Formula  Symmetry  System  Method  Remark  Result
wurtzite AlN  P63mc  Ga at the Al position next to a N vacancy, spin state with total moment 0 μB for defect charge +3 and 1 μB for defect charge +2  HISS  such values missed their lab check  emission bandwidth at 0 K for electron capture by a center of charge +3 0.55 eV
monoclinic HfO2  P21/c  Sn at the Hf position next to the H interstitial, total magnetic moment 1 μB for q = 0 and 0 μB for q = -1, metastable configuration at q = -1  HSE06  one charge is never the lowest (negative U); the host also self-traps holes; such values missed their lab check  spectral width of the emission at T = 0 K (h⁺ capture, initial q = -1) 0.59 eV
zinc blende GaAs  -  C interstitial, total magnetic moment 1 μB for q = +1 and 2 μB for q = 0, metastable configuration at q = +1  HISS  the spin is unsure; such values missed their lab check  emission bandwidth at 0 K for electron capture by a center of charge +1 0.16 eV
zinc blende SiC  -  Ru at the Si position, spin state with total moment 1 μB for defect charge +1 and 0 μB for defect charge 0  DD-r2SCAN  such values missed their lab check  emission bandwidth at 0 K for electron capture by a center of charge +1 0.34 eV; spectral width of the emission at T = 0 K (h⁺ capture, initial q = 0) 0.34 eV
anatase TiO2  I41/amd  Co on Ti's site, net spin 1 μB at charge 0 and 2 μB at charge -1, in a metastable form at charge -1  HISS  the same atoms are lower as another defect; a lower electronic state was found; such values missed their lab check  emission bandwidth at 0 K for electron capture by a center of charge 0 0.60 eV
alpha-GaN  -  Ca at the Ga position next to P at the N position, spin state with total moment 1 μB for defect charge 0 and 0 μB for defect charge -1  DD-r2SCAN  the pair isn't bound at some charges; such values missed their lab check  emission bandwidth at 0 K for electron capture by a center of charge 0 0.38 eV; spectral width of the emission at T = 0 K (h⁺ capture, initial q = -1) 0.35 eV
ordered Hf0.5Zr0.5O2  Pc  W at the Hf position next to the H interstitial, spin state with total moment 0 μB for defect charge +3 and 1 μB for defect charge +2  HISS  the pair isn't bound at some charges; such values missed their lab check  emission bandwidth at 0 K for electron capture by a center of charge +3 0.55 eV
MgO  Fm-3m  Tc at the Mg position, spin state with total moment 3 μB for defect charge +2 and 2 μB for defect charge +1  HSE06  such values missed their lab check  spectral width of the emission at T = 0 K (h⁺ capture, initial q = +1) 0.72 eV